Calculated properties

According to MGGAC, a 2D sheet of TeSe2 in R-3m (3-layer) has a calculated band gap of 0.79 eV.
At the evGW@r2SCAN level, NaCs2As in P63/mmc shows a calculated band gap of 0.97 eV.
At the HISS level, a 2D sheet of RuAg2Br6 in R-3 (1-layer) shows a calculated band gap of 1.66 eV.
At the SG4 level, the (010) surface of Pd3Ge in Pnma (11.6 Å film) shows a calculated band gap of 0.00 eV.
According to HSE06 hybrid DFT, the (110) surface of Hf5NbRh4 in P4/mmm (7.0 Å film) has a calculated band gap of 0.00 eV.
According to HSE06 hybrid DFT, the (010) surface of Hf2PtGe2 in C2/m (4.0 Å film) has a calculated band gap of 0.00 eV.
According to DFT (PBEsol), SnPd4Ag in F-43m has a calculated band gap of 0.00 eV.
At the HSE06 hybrid DFT level, Pd2La2SiAs in P-6m2 shows a calculated band gap of 0.00 eV.
According to HSE06 hybrid DFT, the (100) facet of Al4Cu2Ir2Ru in I-4m2 (6.1 Å slab) has a calculated band gap of 0.00 eV.
According to HSE06 hybrid DFT, ZrHfAg2Sc2S8 in C2/m has a calculated band gap of 1.50 eV.
According to TASK, Na2CN2 in C2/m has a calculated band gap of 5.89 eV.
At the HSE06 hybrid DFT level, the (101) facet of WSi in P4/nmm (11.0 Å slab) shows a calculated band gap of 0.00 eV.
According to r2SCAN meta-GGA, Cd3Mg2S3Se2 in R3m has a calculated band gap of 1.46 eV.
According to r2SCAN meta-GGA, the (110) facet of ReNbS2Te2 in Imm2 (10.2 Å slab) has a calculated band gap of 0.00 eV.
According to HSE06 hybrid DFT, the (110) facet of RbClF in I4/mmm (8.4 Å slab) has a calculated band gap of 4.98 eV.
At the HSE06 hybrid DFT level, a (100) thin film of Pt5Rh (thickness ≈ 10 Å, Ir substituted for the outermost Pt) shows a calculated band gap of 0.00 eV.
At the OFR2 level, a (001) thin film of AgHf (thickness ≈ 13 Å, Zr substituted for the outermost Hf) shows a calculated band gap of 0.00 eV.
At the PBEsol+DMFT level, MnCo4AgTe8 in F-43m shows a calculated band gap of 0.00 eV.
At the HSE06 hybrid DFT level, the (110) facet of Ga5CuCo4 in P4/mmm (8.0 Å slab) shows a calculated band gap of 0.00 eV.
At the HSE06 hybrid DFT level, the (100) surface of Cs2UO4 in I4/mmm (10.9 Å film) shows a calculated band gap of 2.97 eV.
According to HSE06 hybrid DFT, the (100) surface of Sc2Ru3In in Cmmm (8.8 Å film) has a calculated band gap of 0.00 eV.
At the HSE06 hybrid DFT level, the (010) facet of Cu7Co in P21/m (5.0 Å slab) shows a calculated band gap of 0.00 eV.
At the HSE06 hybrid DFT level, Zr4CaSr3O12 in Pm shows a calculated band gap of 5.39 eV.
According to r2SCAN meta-GGA, Co4Hf3Si4 in Immm has a calculated band gap of 0.00 eV.
At the HISS level, InRhLa4 in C2/c shows a calculated band gap of 0.00 eV.
At the HISS+SOC level, ZrTeS4 in P2/m shows a calculated band gap of 1.59 eV.
According to HSE12+SOC, LaO2 in Immm has a calculated band gap of 4.99 eV.
At the HSE06 hybrid DFT level, the (110) facet of HgYb in Pm-3m (10.4 Å slab) shows a calculated band gap of 0.00 eV.
According to HSE06 hybrid DFT, the (100) facet of Hf3Se in I-4 (10.8 Å slab) has a calculated band gap of 0.00 eV.
According to DFT-LDA, a sheet of InVCGe has a calculated band gap of 0.00 eV.
According to HISS, the (100) facet of Cu2CeSi2 in I4/mmm (6.0 Å slab) has a calculated band gap of 0.00 eV. As measured, bulk Cu2CeSi2 (I4/mmm) has a band gap of 0 eV (a metal, no gap).
According to r2SCAN meta-GGA, the (110) facet of CuPt5 in P4/mmm (7.8 Å slab) has a calculated band gap of 0.00 eV.